Computed values

With r2SCAN meta-GGA, we obtain for a substitutional Ir impurity at the C site in 4H-SiC (4H polytype, quasi-cubic (k) C site, charge -1, Ir relaxed off the site) a distance from Ir to Si (the 3 nearest Si among the neighbors of Ir and of its starting site) of 2.22 Å, a stretching force constant between Ir and Si (the 3 nearest Si among the neighbors of Ir and of its starting site) of 15.4 eV/Å², a distance from Ir to Si (the 4th nearest Si among the neighbors of Ir and of its starting site) of 2.27 Å and a stretching force constant between Ir and Si (the 4th nearest Si among the neighbors of Ir and of its starting site) of 14.6 eV/Å².